Calculated properties

At the DFT-PBEsol level, a neutral Ga vacancy (site 1 of 3) in InGa5P6 [P-4m2] (24-atom cell, from the pure elements) shows a formation energy of 4.33 eV.